First-principles data

1. AgCa2O6Ru in R3, no. 146: HLE16 maximum atom-resolved spin moment 1.414 μ_B